HSE06 on r2SCAN geometries run on a-In-Ga-O (cation ratio In:Ga = 1:2), O atom (bonded to 3 Ga; 3.86 Å from the defect) at interstitial H (charge -1; as a hydroxyl; nearest metals Ga at 2.4 Å, Ga at 2.5 Å, Ga at 2.6 Å, Ga at 2.6 Å and In at 2.8 Å) (remark: such values missed their lab check; a learned potential made the glass; metals trap two of the electrons, and in HSE06 such forms are almost never as stable as charge +1; includes a lasting rearrangement of the glass) finished: oxygen-17 quadrupolar coupling C_Q = 5.66 MHz